| formula | space group | case | functional | remark | log10 of the diffusivity in m²/s (100 °C) | log10 of the diffusivity in m²/s (400 °C) | log10 of the diffusivity in m²/s (800 °C) | activation energy of diffusion (Arrhenius slope at 400 °C) [eV] | log10 of the diffusion prefactor D0 in m²/s (400 °C) |
|---|---|---|---|---|---|---|---|---|---|
| NbN | P-6m2 | interstitial Cl diffusion, at rest Cl takes a site of N and pushes that atom out, in the fastest direction, along [001] | r2SCAN + harmonic transition-state theory | not checked against measurements; the small cell strains the interstitial, raising its energy; the small cell strains the saddle, raising its energy; a lower path may have been missed; most of the impurity would be trapped at vacancies, so a measured diffusivity would be lower; reaching this path from the most stable site may cost more | -55.9 | -34.0 | -23.8 | 3.64 | -6.7 |
| Pd2Si | P-62m | interstitial C diffusion, in the slowest direction, within the (001) plane | PBEsol + harmonic transition-state theory on rescaled r2SCAN geometries and vibrations | not checked against measurements; one saddle of the network is mostly a move of host atoms, with an assumed prefactor; one hop wasn't confirmed by a DFT saddle, so a barrier may be higher | -25.4 | -17.1 | -13.2 | 1.38 | -6.8 |